{"formula": "WTiN", "sg": "P3m1, no. 156", "xc": "PET-OMat-S (machine-learned potential)", "wavenumber of the lowest-lying optical phonon at the Brillouin zone centre (negative if imaginary) [cm^-1]": 145.8}
{"formula": "SiGe", "sg": "Pmma", "case": "-0.5% biaxial strain in the (001) plane", "xc": "LAK", "V/N [Å³/atom]": 22}
{"formula": "BeBa₂N₂", "sg": "I4/mmm, no. 139", "xc": "PBE+D4", "ΔH_f [eV per atom]": -0.8}
{"formula": "TaTiCN", "sg": "P4/mmm, no. 123", "xc": "r2SCAN", "electronic density of states near the Fermi level (within about 0.2 eV) [states/eV per atom]": 0.327, "mean carrier speed at the Fermi energy [10⁵ m/s]": 8.346, "direction-averaged ω_p [eV]": 7.806, "basal-plane Drude plasma energy ħω_p [eV]": 7.866, "Drude ħω_p (c-axis component) [eV]": 7.684, "orientation-averaged ρλ product [10⁻¹⁶ Ω m²]": 7.021}
{"formula": "Na₄BrF₃", "sg": "Pm3̄m, no. 221", "xc": "PET-OMAD-S (machine-learned potential)", "V/N [Å³/atom]": 17}
{"formula": "ScNaS₂", "sg": "R3̄m, no. 166", "xc": "PBEsol", "c44 [GPa]": 32.14, "highest Γ-point phonon frequency of the simulation cell [cm^-1]": 340.2, "isotropic Poisson ratio (VRH)": 0.232, "polycrystalline longitudinal elastic wave velocity v_l [km/s]": 6.130, "transverse wave speed c_T in a polycrystalline solid [km/s]": 3.620, "θ_D from the mean sound velocity [K]": 442.4}
{"formula": "Cu3Au-type Cu₃Pt", "xc": "r2SCAN", "V/N [Å³/atom]": 13}
{"formula": "B2 ZnY", "sg": "Pm3̄m, no. 221", "xc": "r2SCAN", "electronic density of states near the Fermi level (within about 0.2 eV) [states/eV per atom]": 0.919, "mean carrier speed at the Fermi energy [10⁵ m/s]": 3.780, "direction-averaged ω_p [eV]": 4.528, "orientation-averaged ρλ product [10⁻¹⁶ Ω m²]": 11.05}